Calculated properties

Mg18Mo18N35 in P3m1, ISPIN = 1 | r2SCAN | formation energy from the elements -1.0 eV atom⁻¹
Nb2Sb3S4 in P-1 | r2SCAN+D4 | formation energy from the elements -0.8 eV atom⁻¹
SrAl2ThO6 in P4/mmm | r2SCAN | formation energy from the elements -3.6 eV atom⁻¹
β-Ga2Se3 in Cc | HSE06 | formation energy from the elements -0.7 eV atom⁻¹ [observed: Ga2Se3 (phase not stated): formation enthalpy -406 kJ/mol]
Ta17Sb3Se4 in Cmm2 | r2SCAN | formation energy from the elements -0.2 eV atom⁻¹
ScZr2Ni2 in R-3 | r2SCAN | formation energy from the elements -0.3 eV atom⁻¹
As4S3 in Pnma | HSE06+D3 | formation energy from the elements -0.1 eV atom⁻¹
ordered CdTe0.75S0.25 in Pmm2 | r2SCAN+rVV10 | formation energy from the elements -0.6 eV atom⁻¹